{"compound": "H interstitial in amorphous In-Zn-O (In:Zn = 1:5)", "system": "150-atom sample no. 4, Fermi level at the conduction band minimum, against ½H2", "method": "HISS", "remark": "a learned potential made the glass; the activation energy is too high, to judge by measurements", "E_f + Em (lowest formation energy, long-range migration barrier), q = +1 [eV]": 0.28}
{"compound": "bixbyite diindium trioxide", "system": "S dopant on an O site, charge +3, spin 1/2, about C1 symmetry, nucleus: In with 5 O at 2.07 to 2.20 Å and 1 S at 2.61 Å, 2.61 Å from the atom with the most spin", "method": "PBEsol on HSE06 geometries", "remark": "this charge is never the stable one", "indium-115 quadrupole coupling constant eQV_zz/h [MHz]": 150, "spin-up minus spin-down electron count in the atom's Voronoi cell [electrons]": -0.001}
{"compound": "pristine RuAl (110) facet", "system": "surface Ru atom (bonded to 6 Al and 4 Ru, and to Si of the adsorbate; level with the adsorbate-free surface's top heavy atom) beside reacted SiF4 (split into F3Si (on Ru) and F (on Al and Ru)), coverage 1.00 per nm²", "method": "PBEsol ΔSCF on r²SCAN+rVV10 geometries", "remark": "its lab check passed, but had no case like this; other products may be lower", "Ru 3d5/2 core-level shift with respect to the substrate line [eV]": 0.19}
{"compound": "NEt3 adsorbed on Ru(0001), with a full layer of H in fcc hollows", "system": "coverage 0.99 per nm², intact", "method": "rev-vdW-DF2", "remark": "not checked against measurements; at best metastable, as a reacted form is lower in r2SCAN+rVV10", "adsorption energy, defined as E(adsorbate/surface) − E(surface) − E(free adsorbate) [eV]": -0.57}
{"compound": "oxygen vacancy (V_O) in amorphous indium zinc oxide with In:Zn = 2:1", "system": "mean over sites", "method": "HSE06 (relaxed in HSE06)", "remark": "a learned potential made the glass; not checked against measurements; the RPA puts such levels lower in energy; leaves out sites that trap nothing, so probably too deep for the whole film; some of its traps are shallow in r2SCAN, and may ionise in a larger cell", "(2+/0) CTL below the CBM [eV]": -0.49, "E_CBM − E(+2/0) with both charge states at the same site [eV]": -0.31}
{"compound": "w-aluminium nitride", "system": "B dopant on an Al site, charge 0, atom: N with 4 Al at 1.87 to 1.88 Å, 3.1 Å from the defect", "method": "r2SCAN", "ground-state Bader charge of N [e]": -2.39, "shift in the QTAIM atomic charge of N from its value in the defect-free crystal [e]": 0.01}
{"compound": "Nb4NiSi", "space_group": "P4/mcc", "system": "r2SCAN structure", "method": "r²SCAN + SOC + Boltzmann transport with a constant mean free path", "remark": "not checked against measurements", "relative resistivity change in a transverse magnetic field (orbital effect, averaged over three axes, B times mean free path of 100 T nm) [%]": 3.3, "relative resistivity change in a transverse magnetic field (orbital effect, averaged over three axes, B times mean free path of 1000 T nm) [%]": 74, "orbital contribution to the longitudinal magnetoresistance at Bλ = 100 T nm, averaged over x, y and z [%]": 1.4, "orbital contribution to the longitudinal magnetoresistance at Bλ = 1000 T nm, averaged over x, y and z [%]": 24}
{"compound": "low-density amorphous structure of InGaZnO4 at 4.75 grams per cubic centimetre", "system": "O atom (bonded to 2 In, 1 Ga and 1 Zn; 3.52 Å from the defect) at interstitial H (charge +1; as a hydroxyl; nearest metals Ga at 2.5 Å, In at 2.8 Å, In at 2.9 Å, In at 3.0 Å and In at 3.0 Å)", "method": "HSE06 on r²SCAN geometries", "remark": "such values missed their lab check; a learned potential made the glass; includes a lasting rearrangement of the glass", "¹⁷O quadrupolar coupling constant C_Q [MHz]": -1.02}
{"compound": "gas-phase dissociation GaMe(O2CH)⁺ → Ga(O2CH)⁺ + CH3", "method": "ωB97M-V//ωB97X-D3(BJ)", "remark": "not checked against measurements", "ΔE of dissociation at 0 K [eV]": 3.70}
{"compound": "Si(110) with top-site H termination (one H per top Si atom) and 7.2 Cl per nm² substituted for H", "system": "removal of one surface atom as SiCl2(g), 1.25 nm² cell", "method": "HSE06//r²SCAN+rVV10", "remark": "not checked against measurements; an upper bound", "E_rem, lowest value among the sites found, any ligands sourced from the surface [eV]": 3.52}
{"compound": "As dangling-bond centre with one As, one Ga and one In neighbour near the interface of Al2O3 and As-terminated In0.5Ga0.5As(001)", "system": "1.3 Å into the In0.5Ga0.5As from interface 1, the upper As-terminated (001) face of In0.5Ga0.5As against Al2O3, total charge 0, reaction: As-H + HF → As-F + H2", "method": "HISS", "remark": "one path at one site in one model; an end point may not be fully relaxed; more than one step, with one saddle converged; not checked against measurements", "reverse energy barrier [eV]": 1.28}
{"compound": "a free-standing (011) film of 6 cation layers cut from polar orthorhombic (Pca21) ZrO2", "system": "polar axis c, 1×2 cell, with 1 × (O²⁻ added on the positive face and O²⁻ taken off on the negative face) per 76 Å² cell", "method": "r²SCAN+rVV10", "remark": "not checked against measurements", "expansion (+) or contraction (−) of the 1–2 cation layer spacing relative to bulk (numbering starts at the face the polarization points toward) [%]": -17.7, "expansion (+) or contraction (−) of the 2–3 cation layer spacing relative to bulk (numbering starts at the face the polarization points toward) [%]": 6.4, "expansion (+) or contraction (−) of the 3–4 cation layer spacing relative to bulk (numbering starts at the face the polarization points toward) [%]": -4.5, "expansion (+) or contraction (−) of the 4–5 cation layer spacing relative to bulk (numbering starts at the face the polarization points toward) [%]": 12.1, "expansion (+) or contraction (−) of the 5–6 cation layer spacing relative to bulk (numbering starts at the face the polarization points toward) [%]": -16.7}
{"compound": "free pair of neutral rubidium and tantalum atoms", "system": "lowest electronic state found, classical scattering by the repulsive part of the potential, by centre-of-mass energy", "method": "scalar-relativistic CCSD(T)", "remark": "not checked against measurements; less sure, as one determinant describes the pair poorly", "momentum-transfer cross section at 100 eV [Å²]": 5.15, "momentum-transfer cross section at 300 eV [Å²]": 3.25, "momentum-transfer cross section at 1000 eV [Å²]": 1.81}
{"compound": "gas-phase dissociation GaCl(NMe2)2⁺ → Ga(NMe2)2⁺ + Cl", "method": "ωB97M-V//ωB97X-D3(BJ)", "remark": "not checked against measurements", "ΔE of dissociation at 0 K [eV]": 2.96}
{"compound": "Au(NH3)4³⁺ (aq)", "system": "square planar, singlet", "method": "B3LYP-D4/C-PCM with no outer waters", "harmonic frequency of the highest-energy normal mode [cm^-1]": 3521}
{"compound": "the gas-phase dissociation Pt(cod) → Pt + cod", "system": "cod: 1,5-cyclooctadiene", "method": "r²SCAN-D4//ωB97X-D3(BJ)", "remark": "not checked against measurements; a ground state's spin is unsure", "dissociation energy at 0 K [eV]": 2.81}